(010) orthorhombic Zr$_{3}$CN$_{2}$ surface [Immm, #71], 9.3 Å film by optB88-vdW → workfunction 2.62 eV
(010) monoclinic ordered PtGe$_{0.5}$Si$_{0.5}$ surface [P2$_{1}$/m, #11], 7.4 Å film by GGA-PBE → workfunction 4.70 eV
ZrTiTe$_{3}$Se, freestanding sheet by LDA → workfunction 5.21 eV
(101) tetragonal Zr$_{2}$Fe surface, 6.3 Å film by BLYP → workfunction 2.86 eV
(010) β-WP$_{2}$ surface, 5.6 Å film by RPBE → workfunction 5.00 eV
(100) tetragonal TiNbO$_{4}$ surface [I-4m2, #119], 7.8 Å film by HSEsol (remark: doubtful: this k-mesh is coarse for a metal) → workfunction 4.03 eV
(010) orthorhombic Y$_{3}$Ru surface [Pnma, #62], 13.6 Å film by GGA-PBEsol → workfunction 2.77 eV
TaGe$_{2}$, (0001) thin film, about 9 Å thick, with W for the outermost Ta by BLYP → workfunction 4.21 eV
(11-20) rhombohedral CdSnAs$_{2}$ surface [R-3m, #166], 8.0 Å film by r²SCAN → workfunction 4.79 eV
(11-20) trigonal CrMoCN surface [P3m1, #156], 5.6 Å film by r²SCAN (remark: doubtful) → workfunction 4.18 eV
HfZrCN [R3m], (11-20) surface, 6.5 Å film by GGA-PBEsol → workfunction 3.41 eV
tetragonal FeS, freestanding sheet, 1 layer by r2SCAN+rVV10 → workfunction 4.99 eV
(100) tetragonal Ti$_{4}$CN surface [I-4m2, #119], 8.3 Å film by GGA-PBEsol → workfunction 3.55 eV
(100) orthorhombic TaWN$_{2}$ surface [Imm2, #44], 8.8 Å film by GGA-PBEsol → workfunction 4.52 eV
(100) tetragonal SrAu$_{2}$As$_{2}$ surface [P4/nmm, #129], 6.8 Å film by revPBE+D3(BJ) → workfunction 4.09 eV
(110) cubic VRuSi surface [F-43m, #216], 6.0 Å film by GGA-PBEsol → workfunction 4.30 eV
(001) ε-FeSi-type NiSi surface, 11.2 Å film by r2SCAN+rVV10 → workfunction 4.84 eV [experiment: NiSi (Pnma): work function = 4.82 eV]
(100) orthorhombic AgInBi surface [Imm2, #44], 6.4 Å film by GGA-PBEsol → workfunction 3.91 eV
(110) B2 RuZr surface, 9.1 Å film by GGA-PBE → workfunction 3.82 eV
(101) tetragonal KNi$_{2}$Se$_{2}$ surface [I4/mmm, #139], 7.4 Å film by LDA → workfunction 3.84 eV
(010) orthorhombic IrCoSi$_{2}$ surface [Pmc2$_{1}$, #26], 18.6 Å film by GGA-PBE → workfunction 4.69 eV
(110) cubic Pd$_{2}$LiBi surface [Fm-3m, #225], 6.8 Å film by GGA-PBEsol → workfunction 4.12 eV
TiSi2, (100) film, about 7 Å thick by GGA-PBE → workfunction 3.98 eV
Pb5S3Se2 [R-3m], (11-20) surface, 6.3 Å film by LDA → workfunction 4.51 eV
monoclinic HfTiSe$_{2}$Te$_{2}$ [P2/m, #10], freestanding sheet, 2 layers by GGA-PBE → workfunction 5.00 eV
(110) B2 MgSc surface, 15.1 Å film by r2SCAN+rVV10 → workfunction 3.92 eV
(11-20) rhombohedral CoNiSi$_{4}$ surface [R-3m, #166], 7.5 Å film by GGA-PBEsol → workfunction 5.03 eV
(110) orthorhombic AgPbSn surface [Fmmm, #69], 9.9 Å film by r²SCAN → workfunction 4.09 eV
(100) tetragonal LiSc surface [P4/nmm, #129], 6.4 Å film by r²SCAN → workfunction 2.94 eV
(100) orthorhombic TiNiGe$_{2}$ surface [Pmn2$_{1}$, #31], 3.9 Å film by GGA-PBEsol → workfunction 4.52 eV
(10-10) delta′-NbN surface, 10.3 Å film by GGA-PBE → workfunction 3.72 eV [experiment: NbN (phase not stated): work function = 3.92 eV]
(11-20) trigonal PtSeTe surface [P3m1, #156], 3.9 Å film by GGA-PBEsol → workfunction 4.37 eV